AlHCl$_{2}$(a) → AlHCl(a) + Cl(a) on RuAl(110)-Al/Ru by optB88-vdW//rev-vdW-DF2 (remark: this method puts whole depositions too far uphill) => reaction energy E$_{rxn}$, non-interacting separate adsorbates -0.12 eV